- clean Si(111) 2×2, adatom/rest-atom reconstructed, C atom (bonded to 2 C and N) of intact adsorbed aniline, at a coverage of 0.65/nm²: r²SCAN+rVV10 (remark: the real surface's full reconstruction is left out) smallest bond length d(C–C) 1.36 Å, maximum C–C bond length 1.49 Å, bond distance R(C–N) 1.38 Å, height above the topmost non-hydrogen atom of the adsorbate-free surface 1.8 Å